Simulation summary

crystal; case; method; remark; result
an adlayer of Cp on Ni(111); 1.32 nm² cell; r2SCAN+rVV10//rev-vdW-DF2; "not checked against measurements; its magnetic state may differ from rev-vdW-DF2's"; average formation energy per adsorbed species at 2.3 per square nanometre, relative to CH4 and H2 in the gas phase 4.87 eV
an adlayer of atomic H on Si-terminated hexagonal MoSi2(10-11); 1.07 nm² cell; optB88-vdW//rev-vdW-DF2; not checked against measurements; "adlayer formation energy per adsorbate at 0.9/nm², with gas-phase H2 as the reference state -0.43 eV; adlayer formation energy per adsorbate at 3.7/nm², with gas-phase H2 as the reference state -0.38 eV; adlayer formation energy per adsorbate at 5.6/nm², with gas-phase H2 as the reference state -0.34 eV; adlayer formation energy per adsorbate at 11.2/nm², with gas-phase H2 as the reference state -0.26 eV; adlayer formation energy per adsorbate at 13.1/nm², with gas-phase H2 as the reference state -0.23 eV; adlayer formation energy per adsorbate at 15.0/nm², with gas-phase H2 as the reference state -0.22 eV"
H(ad) layer on Sc/Si-terminated ScSi(010) (cell edges c < a < b); surface cell area 1.16 nm²; r2SCAN+rVV10//rev-vdW-DF2; not checked against measurements; "adlayer formation energy per adsorbate at 0.9/nm², with gas-phase H2 as the reference state -0.43 eV; adlayer formation energy per adsorbate at 2.6/nm², with gas-phase H2 as the reference state -0.43 eV; adlayer formation energy per adsorbate at 5.2/nm², with gas-phase H2 as the reference state -0.27 eV; adlayer formation energy per adsorbate at 6.9/nm², with gas-phase H2 as the reference state -0.22 eV; adlayer formation energy per adsorbate at 9.5/nm², with gas-phase H2 as the reference state -0.17 eV; adlayer formation energy per adsorbate at 12.0/nm², with gas-phase H2 as the reference state -0.16 eV"
an adlayer of NH on Si-terminated TiSi(210) (axes b < c < a); 0.97 nm² cell; rev-vdW-DF2; not checked against measurements; "average formation energy per adsorbed species at 1.0 per square nanometre, relative to NH3 and H2 in the gas phase -0.94 eV; average formation energy per adsorbed species at 4.1 per square nanometre, relative to NH3 and H2 in the gas phase -0.87 eV; average formation energy per adsorbed species at 6.2 per square nanometre, relative to NH3 and H2 in the gas phase -0.73 eV; average formation energy per adsorbed species at 8.2 per square nanometre, relative to NH3 and H2 in the gas phase -0.70 eV; average formation energy per adsorbed species at 9.2 per square nanometre, relative to NH3 and H2 in the gas phase -0.63 eV; average formation energy per adsorbed species at 10.3 per square nanometre, relative to NH3 and H2 in the gas phase -0.56 eV"
an adlayer of TiCp on Al-terminated γ-TiAl(110); 1.83 nm² cell; r2SCAN+rVV10//rev-vdW-DF2; "not checked against measurements; the energy of spin polarization is rev-vdW-DF2's; the program warned about an electronic state; the slab's lower magnetic state isn't used"; "mean formation energy per adsorbate at 0.5 per nm², against Ti(s), CH4(g) and H2(g) 4.37 eV; mean formation energy per adsorbate at 1.1 per nm², against Ti(s), CH4(g) and H2(g) 4.36 eV; mean formation energy per adsorbate at 1.6 per nm², against Ti(s), CH4(g) and H2(g) 4.33 eV; mean formation energy per adsorbate at 2.2 per nm², against Ti(s), CH4(g) and H2(g) 4.31 eV; mean formation energy per adsorbate at 3.3 per nm², against Ti(s), CH4(g) and H2(g) 4.50 eV; mean formation energy per adsorbate at 3.8 per nm², against Ti(s), CH4(g) and H2(g) 4.59 eV"
an adlayer of NH2 on Si-terminated Mo3Si(110); 1.35 nm² cell; r2SCAN+rVV10//rev-vdW-DF2; not checked against measurements; "average formation energy per adsorbed species at 0.7 per square nanometre, relative to NH3 and H2 in the gas phase -0.90 eV; average formation energy per adsorbed species at 3.0 per square nanometre, relative to NH3 and H2 in the gas phase -0.88 eV; average formation energy per adsorbed species at 4.4 per square nanometre, relative to NH3 and H2 in the gas phase -0.81 eV; average formation energy per adsorbed species at 5.9 per square nanometre, relative to NH3 and H2 in the gas phase -0.75 eV; average formation energy per adsorbed species at 8.9 per square nanometre, relative to NH3 and H2 in the gas phase -0.60 eV; average formation energy per adsorbed species at 10.3 per square nanometre, relative to NH3 and H2 in the gas phase -0.49 eV"
adlayer of RuCp on Ru(10-15); surface cell area 1.69 nm²; rev-vdW-DF2; "not checked against measurements; a forced packing, past saturation"; mean formation energy per adsorbate at 4.7 per nm², against Ru(s), CH4(g) and H2(g) 5.12 eV
an adlayer of atomic N on N/Ti-terminated TiN(100); 1.07 nm² cell; rev-vdW-DF2; "not checked against measurements; the surface itself rearranges"; "adlayer formation energy per adsorbate at 3.7/nm², with gas-phase N2 as the reference state 1.00 eV; adlayer formation energy per adsorbate at 5.6/nm², with gas-phase N2 as the reference state 1.06 eV; adlayer formation energy per adsorbate at 7.5/nm², with gas-phase N2 as the reference state 1.09 eV; adlayer formation energy per adsorbate at 9.3/nm², with gas-phase N2 as the reference state 1.10 eV; adlayer formation energy per adsorbate at 11.2/nm², with gas-phase N2 as the reference state 1.14 eV"
an adlayer of atomic F on Co/Si-terminated CoSi(100); 1.17 nm² cell; rev-vdW-DF2; not checked against measurements; "adlayer formation energy per adsorbate at 0.9/nm², with gas-phase F2 as the reference state -3.84 eV; adlayer formation energy per adsorbate at 2.6/nm², with gas-phase F2 as the reference state -3.84 eV; adlayer formation energy per adsorbate at 5.1/nm², with gas-phase F2 as the reference state -3.79 eV"
an adlayer of CN on Si-terminated NbSi2(10-12); 1.53 nm² cell; optB88-vdW//rev-vdW-DF2; "not checked against measurements; the surface itself rearranges; at best metastable in rev-vdW-DF2; may be far too high, as forms that rebuild the surface were set aside"; ΔEf per adsorbate at θ = 13.0 nm⁻² (ref. CH4(g), NH3(g), H2(g)) 2.44 eV
Al/Co-terminated CoAl(110) with an adlayer of H atoms; surface cell area 0.91 nm²; RPBE//rev-vdW-DF2; not checked against measurements; "adlayer formation energy per adsorbate at 1.1/nm², with gas-phase H2 as the reference state -0.60 eV; adlayer formation energy per adsorbate at 4.4/nm², with gas-phase H2 as the reference state -0.59 eV; adlayer formation energy per adsorbate at 6.6/nm², with gas-phase H2 as the reference state -0.57 eV; adlayer formation energy per adsorbate at 8.8/nm², with gas-phase H2 as the reference state -0.55 eV; adlayer formation energy per adsorbate at 13.2/nm², with gas-phase H2 as the reference state -0.40 eV; adlayer formation energy per adsorbate at 15.4/nm², with gas-phase H2 as the reference state -0.34 eV"
CN adsorbed on Co(0001); surface cell area 0.85 nm²; RPBE//rev-vdW-DF2; "not checked against measurements; the surface itself rearranges"; "ΔEf per adsorbate at θ = 5.9 nm⁻² (ref. CH4(g), NH3(g), H2(g)) 2.80 eV; ΔEf per adsorbate at θ = 7.1 nm⁻² (ref. CH4(g), NH3(g), H2(g)) 2.93 eV"
adlayer of dmap on Cu(111); 1.41 nm² cell, dmap: 1-dimethylamino-2-propoxide; optB88-vdW//rev-vdW-DF2; not checked against measurements; "integral formation energy per adsorbate at 0.7 nm⁻² coverage, vs. CH4(g), H2O(g), NH3(g) and H2(g) 3.39 eV; integral formation energy per adsorbate at 1.4 nm⁻² coverage, vs. CH4(g), H2O(g), NH3(g) and H2(g) 3.45 eV; integral formation energy per adsorbate at 2.1 nm⁻² coverage, vs. CH4(g), H2O(g), NH3(g) and H2(g) 3.55 eV; integral formation energy per adsorbate at 2.8 nm⁻² coverage, vs. CH4(g), H2O(g), NH3(g) and H2(g) 3.75 eV; integral formation energy per adsorbate at 4.3 nm⁻² coverage, vs. CH4(g), H2O(g), NH3(g) and H2(g) 4.10 eV; integral formation energy per adsorbate at 5.0 nm⁻² coverage, vs. CH4(g), H2O(g), NH3(g) and H2(g) 4.38 eV"
an adlayer of SiCl on Ru/Si-terminated CsCl-type RuSi(110); 0.97 nm² cell; optB88-vdW//rev-vdW-DF2; not checked against measurements; "ΔEf per adsorbate at θ = 1.0 nm⁻² (ref. SiH4(g), HCl(g), H2(g)) -1.45 eV; ΔEf per adsorbate at θ = 3.1 nm⁻² (ref. SiH4(g), HCl(g), H2(g)) -1.46 eV; ΔEf per adsorbate at θ = 4.1 nm⁻² (ref. SiH4(g), HCl(g), H2(g)) -1.47 eV; ΔEf per adsorbate at θ = 5.1 nm⁻² (ref. SiH4(g), HCl(g), H2(g)) -1.45 eV; ΔEf per adsorbate at θ = 6.2 nm⁻² (ref. SiH4(g), HCl(g), H2(g)) -1.42 eV; ΔEf per adsorbate at θ = 7.2 nm⁻² (ref. SiH4(g), HCl(g), H2(g)) -1.39 eV"
adlayer of CH3O on the Al-terminated (100) surface of RuAl; surface cell area 1.07 nm²; r2SCAN+rVV10//rev-vdW-DF2; "not checked against measurements; the surface itself rearranges; at best metastable in rev-vdW-DF2; a forced packing, past saturation"; ΔEf per adsorbate at θ = 13.0 nm⁻² (ref. CH4(g), H2O(g), H2(g)) 0.71 eV
adlayer of atomic N on Al-terminated D023-ZrAl3(110); surface cell area 1.47 nm²; optB88-vdW//rev-vdW-DF2; "not checked against measurements; the surface itself rearranges; lies above a mixture of thinner and denser layers in rev-vdW-DF2"; "adlayer formation energy per adsorbate at 4.1/nm², with gas-phase N2 as the reference state -1.41 eV; adlayer formation energy per adsorbate at 6.1/nm², with gas-phase N2 as the reference state -1.35 eV"
an adlayer of atomic P on Si-terminated PtSi(011) (axes b < a < c); 1.58 nm² cell; r2SCAN+rVV10//rev-vdW-DF2; "not checked against measurements; the surface itself rearranges"; "average formation energy per adsorbed species at 12.7 per square nanometre, relative to PH3 and H2 in the gas phase -0.37 eV; average formation energy per adsorbed species at 15.2 per square nanometre, relative to PH3 and H2 in the gas phase -0.25 eV"
Hf/N-terminated HfN(100) with an adlayer of Cl atoms; surface cell area 1.03 nm²; optB88-vdW//rev-vdW-DF2; "not checked against measurements; the program warned about an electronic state"; "adlayer formation energy per adsorbate at 1.0/nm², with gas-phase Cl2 as the reference state -3.47 eV; adlayer formation energy per adsorbate at 1.9/nm², with gas-phase Cl2 as the reference state -3.42 eV; adlayer formation energy per adsorbate at 3.9/nm², with gas-phase Cl2 as the reference state -3.35 eV; adlayer formation energy per adsorbate at 4.9/nm², with gas-phase Cl2 as the reference state -3.32 eV; adlayer formation energy per adsorbate at 6.8/nm², with gas-phase Cl2 as the reference state -3.15 eV; adlayer formation energy per adsorbate at 7.8/nm², with gas-phase Cl2 as the reference state -3.12 eV"
layer of surface-bound SiH3 on (131)-oriented C54-TiSi2 with silicon–titanium termination (unit cell with a < b < c); surface cell area 1.11 nm²; rev-vdW-DF2; not checked against measurements; "average formation energy per adsorbed species at 0.9 per square nanometre, relative to SiH4 and H2 in the gas phase -1.44 eV; average formation energy per adsorbed species at 1.8 per square nanometre, relative to SiH4 and H2 in the gas phase -1.37 eV; average formation energy per adsorbed species at 2.7 per square nanometre, relative to SiH4 and H2 in the gas phase -1.30 eV; average formation energy per adsorbed species at 3.6 per square nanometre, relative to SiH4 and H2 in the gas phase -1.12 eV; average formation energy per adsorbed species at 4.5 per square nanometre, relative to SiH4 and H2 in the gas phase -1.02 eV; average formation energy per adsorbed species at 5.4 per square nanometre, relative to SiH4 and H2 in the gas phase -0.96 eV"
homoepitaxial Rh adatom layer on Rh(111); surface cell area 1.01 nm²; rev-vdW-DF2; "not checked against measurements; lies above a mixture of thinner and denser layers in rev-vdW-DF2"; "E_f per adsorbate at 4.0 nm⁻² (average, referenced to bulk Rh) 0.94 eV; E_f per adsorbate at 6.0 nm⁻² (average, referenced to bulk Rh) 0.75 eV; E_f per adsorbate at 7.9 nm⁻² (average, referenced to bulk Rh) 0.52 eV; E_f per adsorbate at 9.9 nm⁻² (average, referenced to bulk Rh) 0.43 eV; E_f per adsorbate at 11.9 nm⁻² (average, referenced to bulk Rh) 0.28 eV; E_f per adsorbate at 13.9 nm⁻² (average, referenced to bulk Rh) 0.15 eV"
layer of C adatoms on NiSi(010) with Ni/Si termination (lattice constants b < a < c); surface cell area 1.16 nm²; RPBE//rev-vdW-DF2; "not checked against measurements; the surface itself rearranges; at best metastable in rev-vdW-DF2"; "average formation energy per adsorbed species at 12.1 per square nanometre, relative to CH4 and H2 in the gas phase 2.91 eV; average formation energy per adsorbed species at 13.9 per square nanometre, relative to CH4 and H2 in the gas phase 3.06 eV"
Al/Ir-terminated IrAl(110) with an adlayer of H atoms; surface cell area 1.02 nm²; rev-vdW-DF2; not checked against measurements; "adlayer formation energy per adsorbate at 1.0/nm², with gas-phase H2 as the reference state -0.62 eV; adlayer formation energy per adsorbate at 3.9/nm², with gas-phase H2 as the reference state -0.68 eV; adlayer formation energy per adsorbate at 5.9/nm², with gas-phase H2 as the reference state -0.66 eV; adlayer formation energy per adsorbate at 7.8/nm², with gas-phase H2 as the reference state -0.64 eV; adlayer formation energy per adsorbate at 11.7/nm², with gas-phase H2 as the reference state -0.60 eV; adlayer formation energy per adsorbate at 13.7/nm², with gas-phase H2 as the reference state -0.58 eV"
NH2 adsorbed on Ir(111); surface cell area 1.03 nm²; rev-vdW-DF2; lies above a mixture of thinner and denser layers in rev-vdW-DF2; "average formation energy per adsorbed species at 12.6 per square nanometre, relative to NH3 and H2 in the gas phase 0.10 eV; average formation energy per adsorbed species at 13.6 per square nanometre, relative to NH3 and H2 in the gas phase 0.21 eV"
an adlayer of MoCp on Mo/N-terminated β-Mo2N(001); 1.08 nm² cell; rev-vdW-DF2; "not checked against measurements; lies above a mixture of thinner and denser layers in rev-vdW-DF2"; mean formation energy per adsorbate at 1.9 per nm², against Mo(s), CH4(g) and H2(g) 4.83 eV
OH overlayer on the Si-terminated (011) face of IrSi (b < a < c axis setting); surface cell area 1.57 nm²; RPBE//rev-vdW-DF2; "not checked against measurements; the surface itself rearranges; at best metastable in rev-vdW-DF2; lies above a mixture of thinner and denser layers in rev-vdW-DF2; may be far too high, as forms that rebuild the surface were set aside"; average formation energy per adsorbed species at 7.6 per square nanometre, relative to H2O and H2 in the gas phase -0.52 eV
an adlayer of CH on Si-terminated HfSi(210) (axes b < c < a); 1.07 nm² cell; RPBE//rev-vdW-DF2; not checked against measurements; average formation energy per adsorbed species at 11.2 per square nanometre, relative to CH4 and H2 in the gas phase 2.07 eV
an adlayer of atomic H on Al/Cu-terminated θ-CuAl2(101); 1.41 nm² cell; optB88-vdW//rev-vdW-DF2; "not checked against measurements; the surface itself rearranges; lies above a mixture of thinner and denser layers in rev-vdW-DF2"; "adlayer formation energy per adsorbate at 10.7/nm², with gas-phase H2 as the reference state -0.10 eV; adlayer formation energy per adsorbate at 12.8/nm², with gas-phase H2 as the reference state -0.11 eV"
adsorbed F atoms on the Ni-terminated δ-Ni2Si(100) facet (b < a < c setting); surface cell area 1.05 nm²; rev-vdW-DF2; not checked against measurements; "adlayer formation energy per adsorbate at 1.0/nm², with gas-phase F2 as the reference state -3.53 eV; adlayer formation energy per adsorbate at 3.8/nm², with gas-phase F2 as the reference state -3.49 eV"
an adlayer of Cp on Al-terminated Al3Ta(110); 1.86 nm² cell; rev-vdW-DF2; not checked against measurements; "average formation energy per adsorbed species at 0.5 per square nanometre, relative to CH4 and H2 in the gas phase 4.91 eV; average formation energy per adsorbed species at 1.1 per square nanometre, relative to CH4 and H2 in the gas phase 4.92 eV; average formation energy per adsorbed species at 1.6 per square nanometre, relative to CH4 and H2 in the gas phase 4.95 eV; average formation energy per adsorbed species at 2.2 per square nanometre, relative to CH4 and H2 in the gas phase 4.97 eV; average formation energy per adsorbed species at 2.7 per square nanometre, relative to CH4 and H2 in the gas phase 5.13 eV; average formation energy per adsorbed species at 3.2 per square nanometre, relative to CH4 and H2 in the gas phase 5.21 eV"
SiH adsorbed on Pt(111); surface cell area 1.29 nm²; optB88-vdW//rev-vdW-DF2; -; "average formation energy per adsorbed species at 0.8 per square nanometre, relative to SiH4 and H2 in the gas phase -2.16 eV; average formation energy per adsorbed species at 2.3 per square nanometre, relative to SiH4 and H2 in the gas phase -2.08 eV; average formation energy per adsorbed species at 4.7 per square nanometre, relative to SiH4 and H2 in the gas phase -2.04 eV; average formation energy per adsorbed species at 5.4 per square nanometre, relative to SiH4 and H2 in the gas phase -1.98 eV"
NH2-covered Si-terminated tetragonal WSi2(112); surface cell area 1.24 nm²; r2SCAN+rVV10//rev-vdW-DF2; "not checked against measurements; the surface itself rearranges"; "average formation energy per adsorbed species at 4.8 per square nanometre, relative to NH3 and H2 in the gas phase -1.02 eV; average formation energy per adsorbed species at 6.4 per square nanometre, relative to NH3 and H2 in the gas phase -0.97 eV; average formation energy per adsorbed species at 7.2 per square nanometre, relative to NH3 and H2 in the gas phase -0.93 eV; average formation energy per adsorbed species at 9.6 per square nanometre, relative to NH3 and H2 in the gas phase -0.81 eV; average formation energy per adsorbed species at 11.3 per square nanometre, relative to NH3 and H2 in the gas phase -0.73 eV; average formation energy per adsorbed species at 12.9 per square nanometre, relative to NH3 and H2 in the gas phase -0.62 eV"
layer of Cl adatoms on the (110) surface of Mo; surface cell area 1.12 nm²; r2SCAN+rVV10//rev-vdW-DF2; -; "adlayer formation energy per adsorbate at 10.7/nm², with gas-phase Cl2 as the reference state -2.82 eV; adlayer formation energy per adsorbate at 11.6/nm², with gas-phase Cl2 as the reference state -2.55 eV; adlayer formation energy per adsorbate at 12.5/nm², with gas-phase Cl2 as the reference state -2.33 eV"